Simulation summary

MgMnO12V4 in P1 by r2SCAN with spin–orbit coupling => m_orb(Mn) for M ∥ [1 0.09 −0.84] -0.020 μ_B, m_orb(Mn) for M ∥ [1 −0.61 0.41] -0.006 μ_B
Ag3BiCd2O6 in C2/m, neutral Cd vacancy, Cd-rich regime by DFT (r2SCAN) => formation energy before geometry optimization 5.60 eV
IrLaSi in P6_3/mmc by DFT (r2SCAN) => absolute value of the nuclear quadrupole coupling constant of iridium 432 MHz, highest Ir NQR frequency 216 MHz
SO3 (sulphur trioxide) in P2_1/c, for T = 300 K by r2SCAN+rVV10 => κ_L along b 6.4 W/(m K)
B3Co7Tm2 in P6/mmm by DFT (r2SCAN) => density of states at the Fermi energy 0.38 per eV per atom, Sommerfeld parameter γ from the bare DOS at E_F 10.9 mJ/(mol K²)
KSc2F7 in Cmmm, Hf on Sc's site by r2SCAN with HSE06 band edges (remark: further charges may be stable) => PL FWHM (300 K, hole capture, initial charge 0) 0.79 eV
Ag2Cl7Fe2 in P2_1 by r2SCAN+U+rVV10 => magnetization 0.044 T
C18H12AuS12 in P-1, 197Au Mössbauer spectrum by r2SCAN+rVV10 => gold quadrupole splitting Δ 2.18 mm/s, electric field gradient (EFG) V_zz at gold nuclei 19.1 ×10²¹ V/m², quadrupole asymmetry parameter for gold 0.69
monoclinic zirconium dioxide in P2_1/c, interstitial B atom by hybrid DFT (HSE06) => (+3/+1) thermodynamic transition level above the valence band edge 3.95 eV
Cr2MnNi9 in P4/mmm by r2SCAN with spin–orbit coupling => anisotropy constant K 0.29 MJ/m³, magnetic anisotropy energy (MAE) 0.030 meV per magnetic atom, μ₀H_K 0.65 T, magnetic hardness parameter √(K/(μ₀M_s²)) 0.54, upper bound on (BH)_max 249 kJ/m³
Bi2CuIrO8 in Cmmm by r2SCAN+U => electric field gradient (EFG) V_zz at iridium nuclei -16.7 ×10²¹ V/m², quadrupole asymmetry parameter for iridium 0.60, absolute value of the nuclear quadrupole coupling constant of iridium 330 MHz, highest Ir NQR frequency 175 MHz
AsCa2O7V in Cm, for T = 300 K by DFT (r2SCAN) => intragranular κ_lat along the a axis (grain size 100 nm) 3.6 W/(m K), b-axis κ_ph within one 100 nm crystallite 2.7 W/(m K), κ_L along c in a single 100 nm grain 3.0 W/(m K)
Ir2TaW in P4/mmm, 193Ir Mössbauer spectrum by DFT (r2SCAN) => iridium quadrupole splitting Δ -0.37 mm/s, electric field gradient (EFG) V_zz at iridium nuclei -2.29 ×10²¹ V/m², quadrupole asymmetry parameter for iridium 0.56
Fe2S3Tl in P2_1/m by DFT (r2SCAN) => slowest magnon speed 3.4 km/s
Ba5Sb in P4/mmm by DFT (r2SCAN) => ħω_p 1.31 eV, rms electron group velocity at E_F 2.81 ×10⁵ m/s, product of electrical resistivity ρ and carrier mean free path λ 91.0 ×10⁻¹⁶ Ω m², minimum plasma frequency 0.10 eV, largest intraband plasma frequency 1.60 eV, electrical resistivity times electron mean free path (ρ·λ) for transport along the best axis 60.9 ×10⁻¹⁶ Ω m²
Al2Mo3O12 in Pbcn, neutral Mo vacancy, site 8d at 0.15 0.1 0.38, Mo-rich by DFT (r2SCAN) => E_form 12.5 eV
Mg5Pt2 in Ibam by DFT (r2SCAN) => electric field gradient (EFG) V_zz at platinum nuclei -8.53 ×10²¹ V/m², quadrupole asymmetry parameter for platinum 0.15
monoclinic hafnia in P2_1/c, substitutional C on the Hf site, optimal growth conditions for forming the defect by r2SCAN with HSE06 band edges => formation energy with the Fermi level at midgap 2.18 eV
InHfF6 in Fm-3m by r2SCAN shifted to the HSE06 gap => maximum theoretical PV efficiency for a 0.5-micrometer-thick absorber (direct absorption only) 10.5 %
boron trioxide-II, holes by HSE06 with spin–orbit coupling => Seebeck coefficient at 300 K and a carrier concentration of 1e+18 cm⁻³ 740 μV K⁻¹, Seebeck coefficient at 300 K and a carrier concentration of 1e+19 cm⁻³ 542 μV K⁻¹, Seebeck coefficient at 300 K and a carrier concentration of 1e+20 cm⁻³ 346 μV K⁻¹, Seebeck coefficient at 300 K and a carrier concentration of 1e+21 cm⁻³ 164 μV K⁻¹
K2CuUCl8 in P2/m by r2SCAN+U shifted to the HSE06 gap => α at 589 nm (direct transitions only) 0.20 per μm, maximum theoretical PV efficiency for a 0.5-micrometer-thick absorber (direct absorption only) 24.9 %
AsCrNi5 in P4/mmm by r2SCAN with spin–orbit coupling => Cr orbital moment for magnetization along the c axis 0.014 μ_B, orbital moment μ_L of Cr for spins parallel to the a axis 0.027 μ_B
Ag2GaSr8 in Cm by DFT (r2SCAN) => electric field gradient (EFG) V_zz at silver nuclei -6.78 ×10²¹ V/m², quadrupole asymmetry parameter for silver 0.76, electric field gradient (EFG) V_zz at gallium nuclei 5.87 ×10²¹ V/m², quadrupole asymmetry parameter for gallium 0.08, absolute value of the nuclear quadrupole coupling constant of gallium 24.3 MHz, highest Ga NQR frequency 12.1 MHz
Pb(001) on LiF(110) (rock salt structure) by r2SCAN+rVV10 => interface spacing 2.95 Å